1. the reaction 3/4 [Al(N(CH3)2)3]2(g) + IrCl(CO)3(g) → IrAl(s) + 1/2 Al(N(CH3)2)Cl2(g) + 4 CH3NCH2(g) + 3 CO(g) + 2 H2(g): ωB97M(2) with measured sublimation enthalpies and rev-vdW-DF2's formation energy of the solid (remark: the same calculation in ωB97M-V missed its lab check) change in enthalpy on reaction, ΔH, at 298 K 5.97 eV